compound & symmetry & case & method & result \\
\hline
Te$_{0.627}$S$_{0.373}$ & P3$_{1}$21 & statistically disordered mixed crystal & r2SCAN+rVV10 & mean separation between nearest-neighbor tellurium atoms 2.81 Å; mean nearest-neighbour Te–S distance 2.48 Å; mean separation between nearest-neighbor sulfur atoms 2.07 Å \\
Zr$_{0.25}$Ti$_{0.75}$Si & Pnma & statistically disordered mixed crystal & r²SCAN & mean nearest-neighbour Zr–Si distance 2.71 Å; mean nearest-neighbour Ti–Si distance 2.65 Å \\
Cu$_{2}$CdSi$_{0.75}$Ge$_{0.25}$S$_{4}$ & Pmn2$_{1}$ & statistically disordered mixed crystal & r²SCAN & mean nearest-neighbour Si–S distance 2.15 Å; mean nearest-neighbour Ge–S distance 2.24 Å \\
Zr0.619Mo0.381S2 & P-3m1 & random alloy & r2SCAN+rVV10 & mean nearest-neighbour Zr–S distance 2.55 Å; mean nearest-neighbour Mo–S distance 2.47 Å \\
LaTi$_{0.25}$Rh$_{0.75}$O$_{3}$ & Pnma & statistically disordered mixed crystal & r2SCAN+U & mean nearest-neighbour Ti–O distance 1.97 Å; mean nearest-neighbour Rh–O distance 2.09 Å \\
Sc$_{0.25}$La$_{0.75}$Pd$_{3}$ & Pm$\bar{3}$m & statistically disordered mixed crystal & r²SCAN & mean nearest-neighbour Sc–Pd distance 2.86 Å; mean nearest-neighbour La–Pd distance 2.96 Å \\
Lu$_{0.5}$Gd$_{0.5}$TaO$_{4}$ & P2/c & statistically disordered mixed crystal & r²SCAN & mean nearest-neighbour Lu–O distance 2.35 Å; mean nearest-neighbour Gd–O distance 2.40 Å \\
Zr$_{3}$Si$_{0.5}$As$_{0.5}$ & P4$_{2}$/n & statistically disordered mixed crystal & r²SCAN & mean nearest-neighbour Zr–Si distance 2.82 Å; mean nearest-neighbour Zr–As distance 2.84 Å \\